orthorhombic B$_{5}$P$_{2}$As$_{2}$Sb (No. 44); DFT-HSE06; calculated largest spacing between adjacent energy levels near the Fermi level 1.088 eV; calculated energy separation between the highest filled and lowest empty states 1.088 eV
monoclinic Na$_{2}$H$_{6}$N$_{4}$C$_{4}$O$_{5}$F (No. 8), dopant pair: middle; DFT-HSE06 (remark: doubtful: it includes the strain energy of another functional's geometry); defect pairing energy (negative when pairing is favourable) -0.881 eV
monoclinic Ga$_{4}$B$_{3}$As$_{7}$ (No. 8), neutral point defect $\mathrm{V_{Ga}}$ (site 1 of 4), 42-atom supercell, referenced to the pure elements; r2SCAN+D3(BJ)-ATM (remark: doubtful: it includes the strain energy of another functional's geometry); defect formation energy 2.2 eV
triclinic platinum digermanide (PtGe$_{2}$) (No. 2), neutral point defect $\mathrm{V_{Pt}}$, 36 atoms per supercell; DFT-PBEsol; density of states within about 0.4 eV of the Fermi energy 0.413 states/eV per atom
tetragonal Ni$_{3}$CuAl$_{2}$ (No. 123); DFT-PBEsol (remark: doubtful: the average over energy may be far from the value at the Fermi level itself, and can even change the other way); density of states within about 0.4 eV of the Fermi energy 0.467 states/eV per atom
hexagonal Zr$_{3}$PtCu$_{2}$Al$_{3}$ (No. 189), (10$\bar{1}$0) facet, slab thickness = 5.7 Å; DFT-HSE06 (remark: doubtful: it includes the strain energy of another functional's geometry); specific surface energy 2.3 J m⁻²
monoclinic Sr$_{2}$CaIn$_{2}$As$_{4}$ (No. 12); PET-OMat-S (machine-learned potential); max. Γ phonon freq. (computed cell) 213.2 1/cm; Sr$_{3}$In$_{2}$As$_{4}$–Ca$_{3}$In$_{2}$As$_{4}$ mixing energy (C2/m endmembers as reference) -4.629 meV atom⁻¹
trigonal Sr$_{6}$PdNi (No. 163), neutral point defect $\mathrm{V_{Sr}}$, 32 atoms per supercell; DFT-PBEsol; average nearest-neighbor outward relaxation at the defect site 0.026 Å; displacement d$_{max}$ of the most displaced host atom 0.210 Å
Mn$_{3}$Sn$_{2}$, (10$\bar{1}$1) thin film, thickness of about 9 Å, with substitution of the outermost Sn by Pb; DFT-r2SCAN (remark: doubtful: the result may owe much to the strain of another method's geometry); magnetic moment 1.6 Bohr magnetons per atom
cinnabar (HgS) (P3221), Te substituting for Hg, 1 in 12; r2SCAN+D3(BJ); a-axis lattice constant 4.063 Å; c 9.718 Å; average distance from the dopant site to its 2 nearest neighbors 2.611 Å; change in average atomic volume -0.277 %
orthorhombic CsBeBr$_{3}$ (No. 36), (010) facet, slab thickness = 21.4 Å; DFT-r2SCAN (remark: doubtful: the cells may differ in a second way, such as a distortion that only some of them made, so their differences needn't come from the stated change); z$_{max}$ − z$_{min}$ of the slab's atomic positions 18.50 Å
TaRuSi (Pnma), (010) surface, 5.8 Å film; r2SCAN+SOC; density of states within about 0.2 eV of the Fermi energy 0.861 states/eV per atom
monoclinic Zr$_{4}$SiC$_{2}$ (No. 11), neutral point defect $\mathrm{V_{Zr}}$ (4-fold site), 28 atoms per supercell; HISS; density of states within about 0.4 eV of the Fermi energy 0.377 states/eV per atom
Cs2CuAuCl6 (I4/mmm); optB88-vdW; hole conductivity effective mass (directional harmonic mean) 0.544 mₑ
monoclinic Ge$_{2}$Si (No. 5); DFT-r2SCAN; calculated largest spacing between adjacent energy levels near the Fermi level 1.056 eV; calculated energy separation between the highest filled and lowest empty states 1.056 eV
BaSr3S4 (P63/mmc); DFT-r2SCAN; hole conductivity effective mass (directional harmonic mean) 0.520 mₑ; BaS–SrS mixing energy (P63/mmc endmembers as reference) 23.05 meV atom⁻¹